{"compound": "prereaction complex for gas-phase formation of RhH2(NH2)(CO)3 from RhH(CO)3 and NH3 by oxidative addition (OA)", "system": "in the singlet electronic state", "method": "PBE0-D3(BJ)//ωB97X-D3(BJ)", "remark": "not checked against measurements", "H − H(separated reactants) at 298 K [kJ/mol]": -43.3}
{"compound": "Ca-substituted wurtzite Al0.75Sc0.25N, 18.8% on cation sites, with 6.25% of N sites vacant to compensate", "system": "0 GPa, Al27Sc12Ca9N45 quasirandom supercell, single configuration", "method": "r2SCAN+rVV10", "longitudinal bulk acoustic wave velocity along the c axis, open circuit [km/s]": 7.74}